Computed values

r2SCAN+rVV10 run on ordered LiInTe0.5S1.5 in C2, #5 finished: hole effective mass m_h* at 17° from [100] = 0.41 m0, m_h* (∥ b) = 1.6 m0, hole effective mass m_h* at 17° from the (001) normal = 5.6 m0
r2SCAN+rVV10 run on VN3S2Cl2 in P-1 finished: hole effective mass at 18° from the b axis = 2.8 m0, m*_h (14° off [111]) = 3.5 m0, m*_h (21° off [10−1]) = 9.0 m0
r2SCAN+rVV10 run on C28H24Co2N6O12 in P-1, #2 finished: m*_h (3° off [110]) = 13 m0
r2SCAN run on Cs3TlTe2O8 in P-3m1 finished: hole effective mass in the ab plane = 2.6 m0, hole eff. mass (c direction) = 24 m0